tetragonal Mg2TiIr5B2 (space group P4/mbm), Nb(Ti), 1-in-4 replacement by DFT-PBEsol (remark: doubtful) -> energy of substitution 1.06 eV
tetragonal BaMg2Si2 (100) (space group I4/mmm), 11.5 Å thin film by HSEsol (remark: doubtful) -> electronic density of states near the Fermi level (within about 0.2 eV) 0.240 states/eV per atom
monoclinic GaAl6P6Sb (space group Cm), In(Al) (site 4 of 6), 1-in-18 replacement by SevenNet-0 (machine-learned potential) -> energy of substitution 0.65 eV
PtCuTe4 (space group P2/m), Co substituting for Cu, 1 in 8 by DFT (r2SCAN) -> electronic density of states near the Fermi level (within about 0.4 eV) 0.469 states/eV per atom
CoCuInBi (space group Pmc21), (010) surface, 16.4 Å film by HISS -> electronic density of states near the Fermi level (within about 0.2 eV) 0.379 states/eV per atom
cubic TiNb2Mo (110) (space group F-43m), 6.8 Å thin film by DFT (r2SCAN) -> surface energy σ 2.24 J/m2
orthorhombic K4Li2AsSb (space group Amm2) by DFT-PBEsol -> bulk modulus 16 GPa
BaGe6 (space group P21/m), Cs substituting for Ba, 1 in 4 by rev-vdW-DF2 (remark: doubtful: it includes the strain energy of another functional's geometry) -> energy of substitution 1.29 eV
B2 ZrCo (space group Pm-3m), (110) surface, 6.7 Å film by DFT-PBEsol (remark: not the ground state) -> electronic density of states near the Fermi level (within about 0.2 eV) 0.733 states/eV per atom, electron spin polarization in an energy window around EF -0.89 %, maximum atom-resolved spin moment 0.183 Bohr magnetons
hexagonal Hf2Cr3Si (space group P6_3/mmc), Y(Hf), dopant: Y, 25% by SCAN+rVV10 -> electronic density of states near the Fermi level (within about 0.4 eV) 0.962 states/eV per atom
CdHg3Te4 (space group Pmn21), I substituting for Te (site 2 of 3), 1 in 16 by PET-OMAD-S (machine-learned potential) -> energy of substitution -0.39 eV
tetragonal In2SbSe (110) (space group P4/mmm), 14.8 Å thin film by DFT-PBEsol -> surface energy σ 0.28 J/m2
FeCo5Al4, (110) film, about 8 Å thick, with Zn for the outermost Al by DFT-PBEsol (remark: doubtful) -> electron spin polarization in an energy window around EF -23.31 %
tetragonal MgPtGa3 (space group I4mm) by r2SCAN+rVV10 (remark: doubtful: it includes the strain energy of another functional's geometry) -> ΔHf -0.44 eV/atom
tetragonal Sc2TiMnSi2 (001) (space group P-4m2), 7.0 Å thin film by DFT-PBEsol -> surface energy σ 1.21 J/m2
rhombohedral Ca3TaNb3N8 (space group R-3m) by PET-MAD-S 1.6 (machine-learned potential) -> polycrystalline shear modulus in the Voigt-Reuss-Hill approximation 125.1 GPa, Hill-averaged Young's modulus 306.6 GPa, C11 406.5 GPa, C12 106.9 GPa, C13 88.28 GPa, C33 310.9 GPa
tetragonal LaRhAsF (101) (space group P4/nmm), 7.3 Å thin film by DFT (r2SCAN) -> EA 2.80 eV
monoclinic Zr3Nb2CN4 (space group Cm) by MS-B86bl -> electronic density of states near the Fermi level (within about 0.4 eV) 0.344 states/eV per atom
CdZnS2 (space group P-4m2) by hybrid DFT (HSE06) -> computed E_gap 2.50 eV
wurtzite BeO (space group P6_3mc), Sb(Be), 1-in-24 replacement by DFT (r2SCAN) -> a-axis lattice constant 2.744 Å, c-axis lattice parameter 4.496 Å, avg. dopant–NN distance (4 neighbors) 2.159 Å, change in average atomic volume 6.534 %
tetragonal Al2TeS (space group P4/mmm) by hybrid DFT (HSE06) -> mean atomic volume 21.1 Å³/atom
Ag6Mo2O7F3Cl (space group P3m1), S substituting for O (site 2 of 3), 1 in 14 by DFT (LDA) (remark: doubtful: it includes the strain energy of another functional's geometry) -> energy of substitution 1.78 eV
monoclinic W4STe7 (space group Pm), Se(Te) (site 6 of 7), 1-in-14 replacement by rVV10 -> computed largest energy gap near the Fermi level 0.553 eV, computed HOMO-LUMO energy gap ΔEHL 0.553 eV
trigonal Ni2Au3CuSn6 (11-20) (space group P-31m), 7.2 Å thin film by AM05 (remark: doubtful: it includes the strain energy of another functional's geometry) -> surface energy σ 1.06 J/m2
rhombohedral Na2PtI6 (space group R-3) by r2SCAN+D3(BJ) -> harmonic mean of the directional hole effective masses 0.638 m_e
orthorhombic ZrCoZn4 (space group Pmma), Cu(Co), dopant: Cu, 25% by r2SCAN+rVV10 -> electronic density of states near the Fermi level (within about 0.4 eV) 0.446 states/eV per atom
tetragonal Zr4FeCu3 (space group P4/mmm) by DFT (r2SCAN) -> a-axis lattice constant 3.251 Å, c-axis lattice parameter 12.97 Å
YFePdSi2 (space group I-4m2), (100) surface, 5.9 Å film by HISS (remark: doubtful) -> WF 4.09 eV
orthorhombic ScIn2N3 (space group Immm) by r2SCAN+rVV10+SOC -> CBM effective mass 0.16 m_e
tetragonal SrCaTe4 (space group P4/nbm), Ca(Te)^{×}, pure-element reservoirs, 24-atom supercell by DFT-PBEsol -> formation enthalpy -0.41 eV
tetragonal LaIr2GaGe (100) (space group P4/nmm), 8.4 Å thin film by PET-OMat-S (machine-learned potential) -> surface energy σ 1.25 J/m2
cubic In2Ge2O7, Cu(Ge), 1-in-8 replacement by DFT (r2SCAN) -> a-axis lattice constant 9.742 Å, avg. dopant–NN distance (6 neighbors) 1.924 Å, change in average atomic volume 0.108 %